First-principles data

We ran r2SCAN with HSE06 band edges on Sc on Ca's site in CaAgScS3 in P21/m (in the growth that favours it most) and found that its formation energy with Fermi level in mid gap is 1.07 eV. When a (001)-oriented Sc$_7$Te surface in No. 63 (terminated by ScTe over Sc) is calculated with r2SCAN meta-GGA, the work function is 3.2 eV. When the (110) surface of MnRu in Pm-3m (ending in MnRu over MnRu) is calculated with r2SCAN meta-GGA, the surface energy is 2.5 J/m². When a complex of substitutional La on the Hf site and substitutional Si on the Hf site in ferroelectric orthorhombic hafnium oxide is calculated with HSE06 hybrid DFT (remark: some electrons of La_Hf–Si_Hf(-3) may be the host's own), the binding energy (positive if they attract) (Fermi level at the conduction band's bottom) is 0.10 eV. When an O vacancy in hafnium pyroarsenate (HfAs$_2$O$_7$) in No. 14 (Wyckoff 4e, fractional coordinates (0.46, 0.07, 0.36), defect formation energy minimized over allowed chemical potentials) is calculated with r2SCAN with HSE06 band edges (remark: further charges may be stable), the formation energy with Fermi level at valence band top (charge +2) is -3.06 eV, the formation energy with Fermi level at valence band top (charge +1) is -0.67 eV and the formation energy with Fermi level at valence band top (charge 0) is 1.10 eV. When Si diffusing interstitially in gallium phosphide (GaP) (2+ charge state) is calculated with r2SCAN meta-GGA, the migration barrier (in all three dimensions) is 0.99 eV. We ran r2SCAN+rVV10 on the (100) surface of HgCd2Te2Se in Cmc21 (ending in Te over Cd, from the bulk band edges) and found that its electron affinity is 4.8 eV. When a substitutionally disordered alloy of Sr$_{0.767}$Y$_{0.233}$Si in No. 63 is calculated with r2SCAN meta-GGA, the volume is 26 Å³ per atom.